According to GFN1-xTB (tight binding), GeSi3C6 (Cm) (at 10 GPa) (remark: doubtful: it relaxed to a cell whose proportions differ from the given one's by over 8%) has an atomic volume of 10.0 Å³/atom. According to mBJ, Cd3ZnS3Se (Pm) has an electron effective mass of 0.23 m_0. At the hybrid DFT (HSE06) level, AlRuW (P3<sub>1</sub>12) (remark: without LO-TO splitting) shows a maximum zone-center phonon frequency (no LO-TO splitting) of 372 cm-1. According to DFT-PBEsol, Al5P3Sb2 (R3m) has a bulk modulus B<sub>0</sub> of 70 GPa. At the MS-PBEl level, YLaMg<sub>4</sub> (F-43m) shows a DOS near E<sub>F</sub> (about ±0.2 eV) of 1.017 states/eV per atom. At the DFT-PBEsol level, KMgAgTe2 (I-4m2) shows a min. optical phonon freq. at Γ (imag. as negative) of 49.92 cm-1, a direction-averaged optical dielectric constant of 6.588 and an isotropically averaged refractive index n(λ → ∞) of 2.567. According to MACE-MPA-0 (machine-learned potential), WCo2Cu (I4/mmm) has a c<sub>44</sub> of 155.5 GPa, a VRH Poisson's ratio of 0.316, a polycrystalline longitudinal sound velocity of 5.518 km s⁻¹, an isotropic aggregate V<sub>S</sub> of 2.862 km s⁻¹ and a Debye characteristic temperature from elastic data of 416.5 K. According to DFT-PBEsol, MgZn4Te2Se3 (P1) has a static ε<sub>r</sub> of 10.3. According to DFT-PBEsol, Pb<sub>2</sub>Sn<sub>3</sub>Si<sub>3</sub> (P3m1) (under biaxial strain of +1% in the (10-10) plane) has a min. optical phonon freq. at Γ (imag. as negative) of 28.74 cm-1. At the PET-OMAD-S (machine-learned potential) level, PbGaAlS4 (P4/nbm) (remark: without LO-TO splitting) shows a maximum zone-center phonon frequency (no LO-TO splitting) of 463 cm-1. According to DFT (r2SCAN), GaSc<sub>7</sub>N<sub>8</sub> (I4/mmm) has an atomic volume of 11.2 Å³/atom. At the DFT-PBEsol level, Ru<sub>3</sub>CaB<sub>2</sub> (P6/mmm) shows a c<sub>33</sub> of 367.5 GPa, a c<sub>44</sub> of 126.4 GPa, a free-carrier plasma energy averaged over all directions of 4.979 eV, an ω<sub>p</sub> (basal plane) of 3.877 eV, a ħω_p,c of 6.656 eV and a product of resistivity and electron mean free path, averaged over directions of 7.304 10⁻¹⁶ Ω m². According to DFT-PBEsol, SrH2GeO2BrCl (Cm) has a formation energy of -1.58 eV/atom. At the PET-OMAD-S (machine-learned potential) level, Sn<sub>5</sub>C (P3m1) shows an atomic volume of 27.7 Å³/atom. At the MS-PBEl level, CaFe2S4 (I4/m) shows a magnetic moment per atom of 0.00 μB per atom. According to MS0, HfNa<sub>2</sub>K<sub>2</sub>Te<sub>4</sub> (C222) has a directional harmonic mean hole mass ⟨1/m<sub>h</sub>*⟩⁻¹ of 0.963 m_0. At the DFT (LDA) level, IrRu<sub>2</sub>Sc<sub>3</sub> (P4/mmm) shows an atomic volume of 15.6 Å³/atom. According to DFT-PBEsol, AlAu<sub>3</sub>In<sub>3</sub>As<sub>7</sub> (R3m) (at the lattice parameters of In<sub>3</sub>Ga<sub>3</sub>AlAs<sub>7</sub>) has a DOS near E<sub>F</sub> (about ±0.4 eV) of 0.450 states/eV per atom. According to LAK, BiPb<sub>2</sub>Sr (P4/mmm) has an atomic volume of 34.7 Å³/atom. At the r2SCAN+D3(BJ)-ATM level, SrCu2SiS4 (I-42m) (+3.6% biaxial strain in the (001) plane, other dimensions held) shows a min. optical phonon freq. at Γ (imag. as negative) of 26.81 cm-1, a direction-averaged optical dielectric constant of 6.163 and an isotropically averaged refractive index n(λ → ∞) of 2.482. At the DFT (r2SCAN) level, AlCu<sub>3</sub> (P6<sub>3</sub>/mmc) shows a theoretical density of 7.488 g/cc, an average nearest-neighbour interatomic distance of 2.566 Å, a lattice constant a of 5.159 Å, a unit cell dimension c of 4.188 Å and a shortest interatomic distance involving Cu of 2.563 Å. According to hybrid DFT (HSE06), TaLi<sub>2</sub>CsS<sub>4</sub> (I-42m) has an atomic volume of 26.5 Å³/atom. At the rev-vdW-DF2 level, Pt<sub>5</sub>NiCr<sub>2</sub> (I4/mmm) shows a DOS near E<sub>F</sub> (about ±0.4 eV) of 1.190 states/eV per atom, a spin polarization ratio near the Fermi energy of 59.26 % and a largest atomic spin magnetic moment of 2.691 μ_B. At the HSE12s level, Rb<sub>2</sub>CsAs (Fm-3m) shows a bulk modulus B<sub>0</sub> of 16 GPa.